| crystal | symmetry | case | functional | remark | substitutional energy [eV] |
|---|---|---|---|---|---|
| Hf3TiN4 | #2 | vanadium atom occupying a hafnium lattice site (site 2 of 2), under +1.5% of biaxial strain in the (010) plane ({110} on the underlying cubic axes), 1 in 12 | revPBE | doubtful: it includes the strain energy of another functional's geometry | 1.5 |
| beta-MoSi2 | P6222 | Bi substituting for Si, 1 in 18 | LDA | doubtful: it includes the strain energy of another functional's geometry | 4.4 |
| Ti8N5 | #115 | fluorine atom occupying a nitrogen lattice site (site 2 of 4), 1 in 10 | r2SCAN | - | 0.6 |
| Al2PAs | #160 | zinc atom occupying an aluminum lattice site (next to 4 As), 1 in 16 | r2SCAN | doubtful: it includes the strain energy of another functional's geometry | 1.4 |
| P (elemental phosphorus) | #64 | substitutional selenium, 1 in 24 | SevenNet-0 (machine-learned potential) | doubtful: it includes the strain energy of another functional's geometry | 0.5 |
| NbMo3Se8 | #25 | sulfur atom occupying a selenium lattice site (site 3 of 4), 1 in 16 | rev-vdW-DF2 | - | -0.5 |
| PtAsCu6 | #225 | cadmium atom occupying a platinum lattice site, 1 in 4 | r2SCAN | doubtful | 1.4 |
| AgSb2AlTe5 | P3m1 | Ge substituting for Al, 1 in 4 | r²SCAN+rVV10 | - | 0.7 |